Calculations on a neutral N vacancy (VN) in BiN2SbSr6 in No. 225 (30-atom cell, from the pure elements) with PBEsol yield an E_form of 2.57 eV.
Calculations on a neutral Cu vacancy (VCu) in Cu2MgS4Sb in No. 121 (32-atom cell, from the pure elements) with r2SCAN yield an E_form of 0.53 eV.
Calculations on a neutral Pt vacancy (VPt) (site 3 of 4) in HfPt9Sn2 in No. 123 (24-atom cell, from the pure elements) with rVV10 (remark: doubtful: it includes the strain energy of another functional's geometry) yield an E_form of 0.45 eV.
With LDA, we obtain for a neutral Si vacancy (VSi) (site 6 of 10) in GeSi10Sn3 in No. 8 (42-atom cell, from the pure elements) (remark: doubtful: it includes the strain energy of another functional's geometry) an E_form of 2.51 eV.
Calculations on a neutral O interstitial in Zr8C3N2 in C2/m (26-atom cell, from the pure elements) with MACE-MPA-0 (machine-learned potential) yield an E_form of -5.50 eV.
Calculations on a neutral Si-on-Hf antisite in HfTa2Si2 in P4/mbm (40-atom cell, from the pure elements) with HSE06 (remark: doubtful: it includes the strain energy of another functional's geometry) yield an E_form of 3.40 eV.
With GAM, we obtain for neutral H at an interstitial site (H_i) in BrCl5PtTl2 in No. 107 (36-atom cell, from the pure elements) (remark: doubtful: it includes the strain energy of another functional's geometry) an E_form of 0.20 eV.
Calculations on the neutral Ti self-interstitial (Ti_i) in Ir2LaTi2 in No. 139 (25-atom cell, from the pure elements) with r2SCAN yield an E_form of 1.94 eV.
Calculations on a neutral Ga vacancy (VGa) (site 3 of 4) in ordered Ga0.7Al0.3 in No. 2 (30-atom cell, Ga-rich) with PBEsol yield an E_form of 0.39 eV.
With PET-MAD-S 1.6 (machine-learned potential), we obtain for a neutral Mg-on-Cu antisite in SrMgCu2 in P63/mmc (32-atom cell, from the pure elements) an E_form of 0.49 eV.
Calculations on a neutral Ca vacancy (VCa) in Ca4InZn3 in No. 139 (32-atom cell, from the pure elements) with HSE06 (remark: doubtful: it includes the strain energy of another functional's geometry) yield an E_form of 1.47 eV.
With HSE06, we obtain for a neutral C vacancy (VC) (site 2 of 4) in C6HfTa5 in No. 123 (48-atom cell, from the pure elements) (remark: doubtful: it includes the strain energy of another functional's geometry) an E_form of 0.88 eV.
With r2SCAN, we obtain for a neutral Pd antisite on the Al site (PdAl) (10-fold site) in Al8Pd4Sr in No. 12 (26-atom cell, from the pure elements) an E_form of -0.17 eV.
With PET-OMat-S (machine-learned potential), we obtain for a neutral Zr vacancy (VZr) in a sheet of I2Zr (36-atom cell, I-rich) an E_form of -2.24 eV.
Calculations on a neutral In vacancy (VIn) (site 1 of 2) in Al2GaIn3Sb6 in No. 3 (24-atom cell, from the pure elements) with HSE06 (remark: doubtful: it includes the strain energy of another functional's geometry) yield an E_form of 3.11 eV.
With r2SCAN+rVV10, we obtain for a neutral Zn-on-Al antisite (next to 6 Al and 6 Zn) in Zn2Al3 in P-3m1 (35-atom cell, Al-rich) an E_form of -0.06 eV.
With r2SCAN+rVV10, we obtain for a neutral Zr vacancy in Zr4FeGa in P4/mcc (24-atom cell, from the pure elements) an E_form of 2.99 eV.
Calculations on a neutral S vacancy (VS) (site 5 of 5) in Cd2S5Se3Zn6 in No. 156 (48-atom cell, from the pure elements) with r2SCAN+SOC (remark: doubtful: it includes the strain energy of another functional's geometry) yield an E_form of 4.03 eV.
Calculations on neutral H at an interstitial site (H_i) in Ge2HfO8Ti in No. 3 (24-atom cell, from the pure elements) with AM05 (remark: doubtful: it includes the strain energy of another functional's geometry) yield an E_form of 0.83 eV.
Calculations on a neutral As vacancy (VAs) in As3La8NP3 in No. 166 (30-atom cell, from the pure elements) with r2SCAN+SOC (remark: doubtful: it includes the strain energy of another functional's geometry) yield an E_form of 3.64 eV.
With r2SCAN+D3(BJ), we obtain for a neutral Li vacancy (VLi) (site 2 of 3) in Li5Tl2 in No. 166 (28-atom cell, Li-rich) (remark: doubtful: it includes the strain energy of another functional's geometry) an E_form of 1.10 eV.
Calculations on a neutral Au vacancy (next to 6 Ag and 6 Au) in Au2Ag7InSn2 in P3m1 (48-atom cell, from the pure elements) with r2SCAN+SOC (remark: doubtful: it includes the strain energy of another functional's geometry) yield an E_form of 0.72 eV.
Calculations on a neutral Zn antisite on the Mg site (ZnMg) (next to 7 Mg, 1 Y and 6 Zn) in Mg7YZn5 in No. 8 (26-atom cell, from the pure elements) with HSE06 (remark: doubtful: it includes the strain energy of another functional's geometry) yield an E_form of 0.06 eV.
Calculations on a neutral Zn interstitial in Sr2Zn3Al4Si in P-4m2 (30-atom cell, from the pure elements) with AM05 (remark: doubtful: it includes the strain energy of another functional's geometry) yield an E_form of 2.08 eV.
With WC, we obtain for the neutral O self-interstitial (O_i) in hexagonal H3LaO3 (28-atom cell, from the pure elements) (remark: doubtful: it includes the strain energy of another functional's geometry) an E_form of 0.22 eV.
Calculations on a neutral Se antisite on the Te site (SeTe) in Ge4S2SeTe in No. 160 (32-atom cell, from the pure elements) with LDA (remark: doubtful: it includes the strain energy of another functional's geometry) yield an E_form of -0.24 eV.
Calculations on a neutral Cr antisite on the Mo site (CrMo) in CrMo2NPt in No. 123 (30-atom cell, from the pure elements) with r2SCAN (remark: doubtful) yield an E_form of -0.32 eV.
Calculations on a neutral H interstitial in RbLiTe in P4/nmm (48-atom cell, from the pure elements) with MACE-MPA-0 (machine-learned potential) yield an E_form of 0.96 eV.
With HSE06, we obtain for a neutral Pd-on-Al antisite in Pt2Pd5Al in Pbam (32-atom cell, from the pure elements) (remark: doubtful: it includes the strain energy of another functional's geometry) an E_form of 3.13 eV.
With r2SCAN+SOC, we obtain for a neutral Cl antisite on the Tc site (ClTc) in beta-Cl3Tc (32-atom cell, Cl-rich) (remark: doubtful: it includes the strain energy of another functional's geometry) an E_form of -0.14 eV.
Calculations on a neutral Ni vacancy (VNi) (11-fold site) in LaNi4Pd in No. 65 (36-atom cell, from the pure elements) with WC (remark: doubtful: it includes the strain energy of another functional's geometry) yield an E_form of 1.11 eV.
With LDA, we obtain for a neutral S vacancy (next to 1 Cd and 5 Pb) in Pb6CdSnS8 in P2/m (32-atom cell, from the pure elements) an E_form of 2.35 eV.